Task: estimate the HSE12 result for PtPdSi2 [Fm-3m].
Answer: computed energy band gap 0.00 eV

Q: What does MACE-MPA-0 (machine-learned potential) give for Cd6SSe4Te [P3m1]?
A: The G_VRH is 13.43 GPa, the Hill Young's modulus E_H is 36.16 GPa, the C11 is 57.61 GPa, the C12 is 32.82 GPa, the C13 is 26.13 GPa and the C33 is 68.52 GPa.

Task: estimate the DFT-HSE06 result for a two-dimensional crystal of ScGeBiTe4.
Answer: computed lowest direct band-gap energy E_dir 1.276 eV and hole effective mass m_h* harmonically averaged over directions 0.392 m0

Q: What does MACE-MPA-0 (machine-learned potential) give for InGa2B2Sb5 [R3m]?
A: The softest optical mode frequency at q = 0 (negative if unstable) is 30.43 1/cm.

Task: estimate the r2SCAN+D3(BJ) result for C10H8ClP3 [P-1].
Answer: softest optical mode frequency at q = 0 (negative if unstable) -25.03 1/cm

Q: What does BEEF-vdW give for Ag2ZnSiSe2Te2 [C2]?
A: The formation energy from the elements is -0.24 eV/atom.

Task: estimate the HISS result for Mo3Pd [Pm-3n] (keeping the Nb3Pd lattice).
Answer: density of states within about 0.2 eV of the Fermi energy 0.840 states/eV per atom

Q: What does DFT-HSE06 give for CaLaAgSe3 [P21/m]?
A: The computed energy band gap is 1.66 eV.